Calculated properties

With r2SCAN, we obtain for trigonal C1 N4 Si1 Zr4 (P3m1, trigonal) a magnetic moment of 0.00 μ_B/atom.
With r2SCAN, we obtain for orthorhombic Ti₃O (titanium oxide) (Pmma, orthorhombic) a ΔEf of -1.53 eV/atom.
Calculations on trigonal Ge10 Mo1 Na1 Se4 Te8 (P3m1, trigonal) with r²SCAN+rVV10 (remark: with spin-orbit coupling) yield a decomposition energy (negative if stable) of 117 meV per atom.
Calculations on the rhombohedral S3 Sb1 Tl3(123̄2) surface (R3m, rhombohedral) with r²SCAN+rVV10 yield a specific surface energy of 0.35 J/m².